| Crystal | System | Method | Remark | Result |
|---|---|---|---|---|
| a-In–Ga–Zn–O with cation ratio In:Ga:Zn = 2:1:3 | O atom (bonded to 1 In, 1 Ga and 2 Zn; 2.89 Å from the defect) at an O vacancy holding one H (charge +1; as H on metal; the missing O was bonded to 3 In and 1 Zn; nearest metals In at 2.0 Å, Zn at 2.3 Å, In at 2.4 Å, In at 2.5 Å and Zn at 2.8 Å) | DFT-r2SCAN | not checked against measurements; a learned potential made the glass; without the cell's charged background, about 0.2 eV higher per unit of positive charge; with the core hole its sign may differ | O 1s binding energy shift in the initial-state approximation, relative to the O mean in the pristine film 0.99 eV; initial-state contribution to the O 1s binding energy shift, referenced to the same atom with no defect present 0.27 eV |
| ZrCl4/GaN(0001), H on 3/4 of the outermost Ga atoms | undissociated, 0.95 molecules/nm² | rev-vdW-DF2//r2SCAN+rVV10 | not checked against measurements; the slab has an unscreened polarization field; a bond of the surface opens | E_ads (negative for stable adsorption) -1.81 eV |
| activated complex in the gas-phase protolytic reaction between SiF4 and CH3C(O)OH that yields SiF3OC(CH3)(O) and HF | singlet pathway | ωB97X-D3(BJ) | - | modulus of the imaginary frequency ω‡ 108 cm-1; sum of Hirshfeld atomic charges Σq over the fragment from reactant 1 -0.16 e |
| gas-phase dissociative ionization e⁻ + Co(CO)2(NO)(NCMe) → Co(CO)2(NCMe)⁺ (rearranged) + NO + 2 e⁻ | NCMe: acetonitrile | B2GP-PLYP-D3(BJ)//ωB97X-D3(BJ) | not checked against measurements | thermodynamic energy threshold E_thr at 0 K 7.31 eV |